Calculated properties

tetragonal AlInP2 in P-4m2, #115, point defect Cd_Al by DD-RSH-CAM (remark: this charge state isn't settled) => d_NN(Cd–P) at q = 0 2.53 angstrom, Cd displacement from the ideal lattice site, charge state 0 0.03 angstrom, d_NN(Cd–P) at q = -1 2.55 angstrom, Cd displacement from the ideal lattice site, charge state -1 0.01 angstrom
cubic AlGa3P4 in P-43m, #215, point defect Cd_Ga, chemically ordered alloy by HSE => d_NN(Cd–P) at q = 0 2.48 angstrom, Cd displacement from the ideal lattice site, charge state 0 0.05 angstrom, d_NN(Cd–P) at q = -1 2.50 angstrom, Cd displacement from the ideal lattice site, charge state -1 0.00 angstrom
zinc-blende aluminum phosphide, point defect Cd_Al by DD-RSH-CAM (remark: this charge state isn't settled) => d_NN(Cd–P) at q = 0 2.49 angstrom, Cd displacement from the ideal lattice site, charge state 0 0.07 angstrom